DFT results

DFT-r2SCAN predicts that Ga6AlAsSb6 in R3m (-1% biaxial strain in the (0001) plane) has a unit-cell edge length a of 4.258 Å, a c-axis length of 74.02 Å, a D_calc of 5.362 g/cc, a ⟨d_NN⟩ of 2.598 Å, a shortest bond length from As to its first coordination sphere of 2.460 Å and a distance from As to its farthest first-shell neighbor of 2.564 Å.
r2SCAN+D3(BJ) gives V2Pt2Se7Te in #156 (no spin) a unit-cell edge length a of 3.576 Å, a c-axis length of 23.68 Å, a D_calc of 7.424 g/cc and a ⟨d_NN⟩ of 2.514 Å.